Q: What does r²SCAN+rVV10 shifted to the HSE06 gap give for RbLiWS4 (P2_1/m)?
A: The refractive index n (λ → ∞) is 2.25, the high-frequency relative permittivity is 5.06, the n at 589 nm is 2.44, the optical anisotropy Δn in the long-wavelength limit is 0.087, the birefringence Δn at 589 nm is 0.143 and the photon energy at which the direct absorption coefficient reaches 1 μm⁻¹ is 2.74 eV.

Q: What does r²SCAN+rVV10 shifted to the HSE06 gap give for Cs2SnSb2S6 (P-3)?
A: The refractive index n (λ → ∞) is 2.40, the high-frequency relative permittivity is 5.74, the n at 589 nm is 2.70, the optical anisotropy Δn in the long-wavelength limit is 0.242, the birefringence Δn at 589 nm is 0.497 and the photon energy at which the direct absorption coefficient reaches 1 μm⁻¹ is 2.14 eV.